Computed values

Crystal; Symmetry; Functional; Remark; Enthalpy of mixing ΔH_mix from the Fm-3m end members CdS and HgS [meV atom⁻¹]
CdHg3S4; Pm-3m; r2SCAN meta-GGA; doubtful: the cell and its end members may not have kept one structure; 4.849
Cd3HgS4; Pm-3m; r2SCAN meta-GGA; doubtful: the cell and its end members may not have kept one structure; 5.229
CdHgS2; P4/mmm; RPA@r2SCAN; -; 10.74